Compound	Space group	System	Method	Remark	Substitution energy E_sub [eV]
InGa2	Fd-3m, cubic	Hg atom occupying an In lattice site (HgIn), 1 in 8	MACE-MPA-0 (machine-learned potential)	-	0.17
Sc4GeTe3	Cmmm, orthorhombic	As atom occupying a Ge lattice site (AsGe), 1 in 4	DFT-LDA	doubtful: it includes the strain energy of another functional's geometry	-1.04
Hf4Zr2C5	R-3m, rhombohedral	Sc atom occupying a Hf lattice site (ScHf) (site 1 of 2), 1 in 12	HSE06 hybrid DFT	-	-0.39
zinc-blende BP	F-43m	Bi substituting for P, 1 in 27	DFT (PBEsol)	-	3.97
Hf4PdCu	Cmmm, orthorhombic	Fe atom occupying a Cu lattice site (FeCu), 1 in 6	r2SCAN meta-GGA	-	0.82
CaTiNbIr2	I-4m2	Hf substituting for Ca, 1 in 5	DFT (PBEsol)	-	0.72
VCr2Mn3	P4/mmm	Co substituting for Cr, 1 in 8	MACE-MPA-0 (machine-learned potential)	-	0.18
NiAg4Al5	Pm, monoclinic	In atom occupying an Al lattice site (InAl) (site 1 of 5), 1 in 20	DFT (PBEsol)	-	0.48
15R-zinc sulfide	R3m, rhombohedral	Au atom occupying a Zn lattice site (AuZn) (site 4 of 5), 1 in 15	DFT (PBEsol)	-	2.66
stannite copper cadmium tin selenide	I-42m, tetragonal	Fe atom occupying a Sn lattice site (FeSn), 1 in 4	HSE06 hybrid DFT	doubtful: it includes the strain energy of another functional's geometry	0.78
In3GaP4	P-4m2, tetragonal	B atom occupying a Ga lattice site (BGa), 1 in 4	MACE-MPA-0+D3(BJ) (machine-learned potential)	-	1.93
Al2S2ClBr	Cm, monoclinic	Se atom occupying a S lattice site (SeS) (site 2 of 2), 1 in 12	HSE06+D3(BJ)	-	0.57